Computed values

Task: estimate the hybrid DFT (HSE06) result for Ga4InP2As3 (space group Imm2, No. 44) (uniaxially strained by -3% along [010], zero transverse strain).
Answer: calculated VBM–CBM gap 1.66 eV

Task: estimate the DFT (r2SCAN) result for strontium aluminum oxide (Sr3Al2O6) (space group I4/mmm, No. 139).
Answer: calculated VBM–CBM gap 2.59 eV
As measured, Sr3Al2O6 (Pa-3) has a band gap of 6.3 eV.

Task: estimate the DFT-PBEsol result for Y5Cu4Ga (space group P4/mmm) (+1.2% uniaxial strain along [001]).
Answer: calculated VBM–CBM gap 0.00 eV

Task: estimate the DFT-PBEsol result for Mo5Al3 (space group I4/mcm) (at 4 GPa).
Answer: calculated VBM–CBM gap 0.00 eV

Task: estimate the hybrid DFT (HSE06) result for Si5S6 (space group C2/m, No. 12) (-0.8% uniaxial deformation along [100]).
Answer: calculated VBM–CBM gap 0.00 eV

Q: What does DFT-PBEsol give for magnesium sulfide (MgS) (space group P63mc, No. 186)?
A: The calculated VBM–CBM gap is 3.33 eV.

Task: estimate the DFT-PBEsol result for SnCd2GeAs4 (space group I-42m, No. 121) (sheared by +3% between the [110] and [001] axes).
Answer: calculated VBM–CBM gap 0.00 eV

Q: What does hybrid DFT (HSE06) give for SnZnSCl2 (space group Cmcm, No. 63)?
A: The calculated VBM–CBM gap is 3.10 eV.